Calculations on vacancy-assisted diffusion of substitutional arsenic on silicon sites in 4H-carborundum (#186) (path: the lowest for long-range travel within one plane, charge -2) with DFT-r2SCAN (remark: a rival form or path lies close; the supercell may bias an open shell's anisotropy; not checked against measurements) yield a diffusion barrier at -1.5% volume change under isotropic (hydrostatic) strain of 2.909 eV, a diffusion barrier at +1.5% volume change under isotropic (hydrostatic) strain of 2.980 eV, an Em at -2% biaxial (001) in-plane strain of 3.007 eV, an Em at +2% biaxial (001) in-plane strain of 2.912 eV, an activation energy for migration in the most favorable orientation, uniaxially stressed along [100] to -1% strain of 2.916 eV and an activation energy for migration in the most favorable orientation, uniaxially stressed along [100] to +1% strain of 2.928 eV.